When alpha-quartz SiO2 is calculated with PBE, the formation energy is -2.69 eV/atom. As measured, it has a formation enthalpy of -911.5 kJ/mol (low-temperature quartz, 298 K).